DFT results

Task: estimate the r2SCAN ΔSCF on r2SCAN+rVV10 geometries result for a surface Co atom (bonded to 9 Co, and to C and O of the adsorbate; level with the adsorbate-free surface's top heavy atom) beside intact adsorbed CF3COOH on pristine Co(0001) (θ = 1.19 nm⁻²) (remark: its lab check passed, but had no case like this; its calibration, in a metal, may not carry over; about the mean of a spin-split line).
Answer: Co 2p3/2 binding energy (referenced to the Fermi level, calibrated to one measured line) 778.45 eV